## reaction NiCp(NO)* + H* → Ni(NO)* + CpH* on Ni-terminated δ-Ni2Si(100) (axes b < a < c)
harmonic transition-state theory on optB88-vdW//rev-vdW-DF2 results
remark: the same calculation in rev-vdW-DF2 missed its lab check on barriers; an adsorbate's ring lies on the surface, and has nearly left its metal; the saddle is only one stage's, and another may be higher; DFT didn't follow the whole path
log₁₀(k$_{1}$/s⁻¹), forward step, per site with θ = 1 for each adsorbed reactant, T = 200 °C: 6.1
log₁₀(k$_{1}$/s⁻¹), forward step, per site with θ = 1 for each adsorbed reactant, T = 300 °C: 7.3
log₁₀(k$_{1}$/s⁻¹), forward step, per site with θ = 1 for each adsorbed reactant, T = 400 °C: 8.1

## the gas-phase dissociative electron attachment e⁻ + Hf(OMe)4(PMe3) → Hf(OMe)4⁻ + PMe3
B2GP-PLYP-D3(BJ)//ωB97X-D3(BJ) results
remark: not checked against measurements
0 K thermochemical threshold energy: 1.42 eV

## reaction Ir(C2H4)2(acac)(g) + 7 NH3(g) → Ir(s) + 7 HCN(g) + 2 CO(g) + 29/2 H2(g), acac: acetylacetonate
RPBE//rev-vdW-DF2 results
remark: this method missed its lab check, putting depositions too far uphill
electronic energy change of the reaction, ΔE: 16.17 eV
Gibbs free energy change at 200 °C for gaseous reactants and products each at 1 bar: 2.88 eV
Gibbs free energy change at 300 °C for gaseous reactants and products each at 1 bar: 0.81 eV
Gibbs free energy change at 400 °C for gaseous reactants and products each at 1 bar: -1.29 eV

## α-Ga$_{2}$O$_{3}$ (R-3c) with 1.56 % of the Ga atoms substituted by Nb, i.e. 6.5×10²⁰ Nb per cm³, neutral dopants on a regular lattice, r2SCAN cell of the dopant-free crystal, SOC off
TASK on r2SCAN geometries results
remark: not checked against measurements; one dopant per cell can't show mixed charge states
host-band free-carrier count per dopant: 0.00

## aqueous conversion of [Ba(OH)(H2O)7]⁺ (dodecahedral, singlet) to [Ba(OH)(H2O)6]⁺ (pentagonal bipyramidal, singlet), balanced with H2O(l)
PBE0-D3(BJ)/SMD//B3LYP-D4 with no outer waters results
remark: not checked against measurements
Gibbs energy change under standard-state conditions at 25 °C: 10.6 kJ/mol

## α-Al$_{2}$O$_{3}$ (space group No. 167), carbon–germanium defect pair (C$_{\mathrm{Al}}$–Ge$_{\mathrm{Al}}$), charge +1, spin 1/2, about C3 symmetry, nucleus: Al with 6 O at 1.84 to 1.97 Å, 2.84 Å from the atom with the most spin, mean of 3 alike
DD-PBE0 on HSE06 geometries results
remark: the isotropic part lacks core polarization
²⁷Al isotropic hyperfine coupling constant: 2.30 MHz
²⁷Al dipolar hyperfine coupling b (A$_{∥}$ = a$_{iso}$ + 2b): 0.96 MHz

## Si(100)-(2×1), with one F on each dimer atom, etch step (*Si)2(*SiF)SiF + CF2(g) → (*Si)(*SiF)SiF-CF2-*Si (CF2 inserting into the Si-Si back bond), 1.18 nm² cell
transition-state theory on rev-vdW-DF2//r2SCAN+rVV10 results
remark: r2SCAN+rVV10 missed its lab check on barriers; a barrierless path may exist; a lower path may exist
base-10 logarithm of the reaction rate in s⁻¹ per unoccupied site, starting from the gaseous reactant at 1 Torr and 25 °C: 0.7
base-10 logarithm of the reaction rate in s⁻¹ per unoccupied site, starting from the gaseous reactant at 1 Torr and 250 °C: 0.7
base-10 logarithm of the reaction rate in s⁻¹ per unoccupied site, starting from the gaseous reactant at 1 Torr and 600 °C: 0.9
log10 of the forward rate constant (s⁻¹) at 25 °C, starting from the adsorbed reactant: 8.0
log10 of the forward rate constant (s⁻¹) at 250 °C, starting from the adsorbed reactant: 9.3

## beta-Ga$_{2}$O$_{3}$, calcium–hydrogen defect pair (Ca$_{\mathrm{Ga}}$–H$_{\mathrm{i}}$), Ga site type: 6 × O at mean 2.00 Å, spin polarization 1 μB at q = +1 and 0 μB at q = 0
HISS results
remark: such values missed their lab check
reorganisation energy λ for q = +1, starting at the q = 0 equilibrium geometry: 1.33 eV
electron–phonon coupling strength (Huang–Rhys factor) in charge state +1, from the geometry of charge state 0: 38
ħω_eff, charge state q = +1, along the +1/0 configuration coordinate: 30 meV
reorganisation energy λ for q = 0, starting at the q = +1 equilibrium geometry: 1.52 eV
electron–phonon coupling strength (Huang–Rhys factor) in charge state 0, from the geometry of charge state +1: 38
ħω_eff, charge state q = 0, along the +1/0 configuration coordinate: 36 meV

## aqueous conversion of [Ta(C2O4)3(H2O)2]⁻ (dodecahedral, singlet, ligand bound by 6 carboxyl O) to [Ta(C2HO4)(C2O4)2(OH)]⁻ (pentagonal bipyramidal, singlet, ligand bound by 6 carboxyl O, protonated at carboxyl O), balanced by liquid water; ligand, in any protonation state: oxalate
LC-ωPBE-D3(BJ)/SMD//B3LYP-D4 with no outer waters results
remark: not checked against measurements
Gibbs energy change under standard-state conditions at 25 °C: -12.0 kJ/mol

## amorphous InGaZnO_x (In/Ga/Zn molar ratio 1/4/1), O vacancy (charge 0)
r²SCAN results
remark: not checked against measurements; a learned potential made the glass; with the core hole its sign may differ; some sites may ionize in a larger cell; some sites include a lasting rearrangement of the glass
initial-state O 1s BE shift (avg. over O within 4 Å of the defect vs. same atoms without it, avg. of 32 sites): 0.03 eV
initial-state O 1s ⟨E$_{B}$(with defect) − E$_{B}$(without defect)⟩ over the same O atoms within 4 Å of the defect (minimum of 32 sites): -0.15 eV
maximum over 32 defect sites of the mean initial-state O 1s core-level binding-energy shift of O atoms within 4 Å of the defect, relative to the same atoms without the defect: 0.45 eV
1σ spread of the initial-state O 1s core-level shift over 32 defect sites, each averaged over all O within 4 Å of the defect, referenced to the same atoms without the defect: 0.11 eV

## gas-phase dissociative ionization e⁻ + Ni(NMe2) → Ni + NMe2⁺ (rearranged) + 2 e⁻
r2SCAN-D4//ωB97X-D3(BJ) results
remark: not checked against measurements; the double hybrid and the other functionals disagree; an electronic state is unsure
0 K thermochemical threshold energy: 8.34 eV

## SiH(CH$_{3}$)$_{3}$ + SiH$_{3}$N(CH$_{3}$)$_{2}$ → SiH(CH$_{3}$)$_{2}$(N(CH$_{3}$)$_{2}$) + SiH$_{3}$CH$_{3}$ ligand-transfer reaction in the gas phase
transition-state theory with Eckart tunneling on PBE0-D3(BJ)//ωB97X-D3(BJ) results
remark: not checked against measurements
log10 of the high-pressure-limit rate constant (cm³ molecule⁻¹ s⁻¹) at 100 °C: -42.6
log10 of the high-pressure-limit rate constant (cm³ molecule⁻¹ s⁻¹) at 200 °C: -37.1
log10 of the high-pressure-limit rate constant (cm³ molecule⁻¹ s⁻¹) at 300 °C: -33.5
log10 of the high-pressure-limit rate constant (cm³ molecule⁻¹ s⁻¹) at 400 °C: -30.9

## perovskite CaTiO$_{3}$ supercell of 8 formula units with 1 Ti replaced by Zn and another 2 by Ta, lowest-energy configuration found, zero stress, space group P1, pseudocubic axes with a ≤ b ≤ c
PBEsol on r2SCAN+rVV10 geometries results
remark: this method missed its lab check
ion-clamped dielectric constant in the a direction: 5.63
bb component of the electronic dielectric tensor: 5.64
cc component of the high-frequency dielectric tensor ε$_{∞}$: 5.50

## unsupported (010) nanosheet comprising 6 cationic layers of orthorhombic Pca21-ZrO$_{2}$, c as the polar axis, adsorbate-free 2×1 supercell of area 54 Å² containing 2 Y_Zr and 1 V_O, dopants in the first cation layer from the surface
r2SCAN on r2SCAN+rVV10 geometries results
remark: the same calculation in r2SCAN+rVV10 missed its lab check; the doped film is only metastable with the dopants in the middle; includes a rearrangement of a face with the dopants in the middle
yttrium segregation energy with respect to the slab center (negative values favor segregation): 0.206 eV per Y

## beta-Si$_{3}$N$_{4}$, germanium–magnesium defect pair (Ge$_{\mathrm{Si}}$–Mg$_{\mathrm{Si}}$), charge -1, spin 1/2, about Cs symmetry, nucleus: Si with 4 N at 1.65 to 1.77 Å, 3.48 Å from the atom with the most spin, mean of 2 alike
HSE06 results
remark: the isotropic part lacks core polarization
smallest-magnitude principal value of the ²⁹Si hyperfine tensor: 2.36 MHz
middle principal silicon-29 HFC value by magnitude: 3.63 MHz
²⁹Si principal hyperfine coupling constant of largest magnitude: 3.73 MHz

## alpha-quartz SiO$_{2}$, magnesium–vacancy defect pair (Mg$_{\mathrm{Si}}$–V$_{\mathrm{O}}$), net spin moment: 0 μB for charge 0, 1 μB for charge -1, metastable defect configuration for charge -1
HISS + one-dimensional multiphonon theory with HSE06 coupling results
remark: one vibration describes it poorly; from an extrapolated curve; such values missed their lab check badly, and real capture can be far faster
direct multiphonon electron capture cross-section at room temperature, charge state 0: 2.4e-18 cm²

## Ge, silicon–oxygen defect pair (Si$_{\mathrm{Ge}}$–O$_{\mathrm{i}}$), most stable configuration of each charge state
r²SCAN results
defect relaxation volume for q = 0: 11.1 Å^3
minimum dE_f/dε over defect orientations for biaxial tensile strain in the (001) plane, charge state 0: -68 meV/%
maximum dE_f/dε over defect orientations for biaxial tensile strain in the (001) plane, charge state 0: -63 meV/%
dE_f/dε for uniaxial stress ∥ [110] (ε > 0 in tension, q = 0, min. over orientations): -78 meV/%
strain sensitivity of the defect formation energy under [110] uniaxial tensile stress, signed maximum over orientations (q = 0): 10 meV/%

## free-standing α-PbO$_{2}$-type (Pbcn) GeO$_{2}$(001) slab with 6 cation layers, indices based on a 4.3 × 5.3 × 4.8 Å unit cell, bare surfaces
r2SCAN+rVV10 results
remark: not checked against measurements; the k-mesh can miss a band edge
ionisation potential averaged over the two faces: 9.11 eV
electron affinity E$_{vac}$ − E$_{C}$ (avg. of both sides): 5.91 eV
calculated band gap E$_{g}$ (counting any surface states): 3.21 eV

## amorphous In-Ga-Zn oxide (In:Ga:Zn = 2:3:1), O atom (of a hydroxyl; neighbours In at 2.14 Å (which has 5 O), In at 2.37 Å (6 O), In at 2.43 Å (5 O); H at 0.986 Å; 0.99 Å from the defect) at interstitial H (charge +1; as a hydroxyl; nearest metals In at 2.5 Å, In at 2.6 Å, In at 2.8 Å, In at 2.9 Å and Ga at 3.1 Å)
LAK on r2SCAN geometries results
remark: such values missed their lab check; a learned potential made the glass
oxygen-17 quadrupolar coupling C_Q: -5.17 MHz
quadrupolar asymmetry: 0.36

## O$_{3}$(ads) on Rh(211) at a preadsorbed hfac coverage of 1.7 nm⁻², 1.78 nm² cell, hfac: hexafluoroacetylacetonate
rev-vdW-DF2 results
remark: this method missed its lab check on clean surfaces; it may split as it lands; the layer has a lower arrangement that the search missed; the search may have missed a lower arrangement of the layer
surface binding energy of the adsorbate, E$_{b}$ (negative if bound): -3.02 eV

## monoclinic ZrO$_{2}$ (space group No. 14), chromium atom occupying a zirconium lattice site (Cr$_{\mathrm{Zr}}$), charge +1, spin 1/2, about C1 symmetry, nucleus: Cr with 6 O at 1.62 to 2.28 Å, part of the defect and with the most spin
HSE06 results
local spin population from Voronoi analysis: 1.188 electrons
site-projected net spin of s character (PAW sphere): 0.008 electrons
net p-electron spin within the atom's projector augmented-wave sphere: 0.013 electrons
N$_{d}$↑ − N$_{d}$↓ in the atom's PAW sphere: 1.174 electrons

## gallium zinc oxide (amorphous, 1 Ga per 2 Zn), Zn atom (neighbours O at 1.92, 2.06 and 2.28 Å; H at 1.55 Å; nearest metal Zn at 3.26 Å; 1.55 Å from the defect) at interstitial H (charge -1; as H on metal; nearest metals Zn at 1.6 Å, Ga at 2.9 Å, Zn at 3.0 Å, Zn at 3.2 Å and Ga at 3.4 Å)
HSE06 ΔSCF on r2SCAN geometries results
remark: not checked against measurements; a learned potential made the glass; usually not the lowest form at this charge; without the cell's charged background, about 0.2 eV higher per unit of positive charge
ΔBE(Zn 2p) relative to the Zn mean in the defect-free film: -0.42 eV

## interstitial H near the Si(001)/HfO$_{2}$ interface, 0.2 Å into the Si from interface 1, the upper (001) face of Si against HfO2, bonded to 1 O at charge +1, bonded to 2 Hf at charge -1
HSE06 results
remark: one site in one model; shallow levels aren't counted; its depth differs with its charge
stable defect charge state q from VBM to CBM of Si: 1 e

## near-interface oxygen vacancy in a-Al$_{2}$O$_{3}$/a-SiO$_{2}$, 2.6 Å into the amorphous Al2O3 from interface 1, total charge 0, reaction: the O vacancy + H2 → 2 H on its cations
r²SCAN results
remark: one path at one site in one model; only H's modes are counted, with one too many at the saddle; not checked against measurements
ZPE(TS) − ZPE(initial state), H isotope: -0.055 eV
ΔZPE of the forward barrier for D: -0.039 eV
zero-point contribution to the barrier of the back reaction with hydrogen: -0.023 eV
ΔZPE‡_rev (D): -0.016 eV
zero-point energy contribution to ΔE of reaction, with hydrogen: -0.032 eV
ZPE correction to the reaction energy (D): -0.023 eV

## GaAs, fluorine atom occupying an arsenic lattice site (F$_{\mathrm{As}}$), N↑ − N↓ equivalent to 1 μB at q = +1 and 0 μB at q = 0
HSE06 results
remark: one charge is never the lowest (negative U); it has rearranged away from the named sites; such values missed their lab check
reorganisation energy λ for q = 0, starting at the q = +1 equilibrium geometry: 0.85 eV

## O vacancy holding one H in amorphous Sn-Zn oxide (Sn:Zn = 1:1), averaged across sites
HSE06 results
remark: a learned potential made the glass; not checked against measurements; leaves out levels buried in the valence band, so may be too shallow; some of its traps are shallow in r2SCAN, and may ionise in a larger cell
occupied defect Kohn–Sham eigenvalue relative to the CBM, charge -1: -0.93 eV

## aqueous Si-O scission with H$_{3}$PO$_{4}$ as the etching species (Si(OH)F$_{2}$-OSiH$_{3}$ cluster for SiO$_{2}$), no explicit water beyond the model, etchant concentration 1 mol·L⁻¹, associative mechanism
ωB97M-V/SMD//B3LYP-D4 results
remark: this method missed its lab check
ΔG of the reactant complex vs. separated reactants (25 °C): 14.6 kJ/mol
Gibbs free energy of the first transition state (Si-O bond formation) relative to the separated reactants at 25 °C: 28.2 kJ/mol
ΔG of the first intermediate (adduct) vs. separated reactants at 25 °C: 23.9 kJ/mol
relative free energy of the second transition structure (H transfer) at 25 °C, with the sum of the isolated reactants set to zero: 54.4 kJ/mol
relative free energy at 25 °C of the adduct formed as the second intermediate, with the sum of the isolated reactants set to zero: 50.1 kJ/mol
G(TS3, Si-O breaking) − ΣG(isolated reactants) at 25 °C: 53.5 kJ/mol

## AlAs (space group No. 216), As_Al at the As core of the perfect 60° dislocation, Burgers vector 1/2⟨110⟩, line along ⟨110⟩, glide plane (111), core structure: glide set, with a 5/7 ring and a single period, one defect per 16.1 Å of line
r²SCAN results
shortest bond length of As at the dislocation core in the +2 charge state: 2.45 angstrom
Löwdin atomic charge of As at the dislocation core (defect charge state +2): 0.19 e
core-centre distance of the minimum-energy site, charge +2: 1.8 angstrom
percentage excess in Voronoi volume, in the pristine core, at its preferred site in charge state +2: -3.4 %

## GaEt3 adsorbed on bare AlN(10-10), coverage 1.08 per nm², reacted: split into GaC4H10 (on Al and N) and C2H5 (on Al), 1 Ga-C bond opened
HSE06-D3//r2SCAN+rVV10 results
remark: not checked against measurements; other products may be lower
reactive adsorption energy E$_{ads}$ vs. gas-phase adsorbate (more negative = stronger binding): -3.51 eV

## gaseous CuH, name: copper monohydride
binary-encounter-Bethe (BEB) theory on G0W0 levels//ωB97X-D3(BJ) results
remark: not checked against measurements
peak electron-impact total ionization cross section (TICS): 4.52 Å²
electron energy at the peak of the ionisation cross section: 120 eV

## SiOCN (amorphous, 11 at% H, model formula Si$_{40}$O$_{40}$N$_{18}$C$_{10}$H$_{14}$), reaction Si-C + HBr → Si-Br + H-C of one molecule with one Si-C bond, minimum over the sampled bonds of this type
r2SCAN+rVV10 results
remark: this method missed its lab check on reaction energies; the glass is a bond-switching model
ΔE$_{r}$ with respect to the isolated gas molecule and the empty glass host (exothermic if < 0): -2.68 eV

## CHCHCHCHCH on Co/Si-terminated CoSi$_{2}$(110)
optB88-vdW//rev-vdW-DF2 results
remark: the same calculation in rev-vdW-DF2 missed its lab check
formation energy with CH$_{4}$(g) and H$_{2}$(g) as reference states: 4.91 eV